Calculated properties

With r²SCAN+U, we obtain for AlTiBO5 (space group #2) a compression modulus of 174 GPa.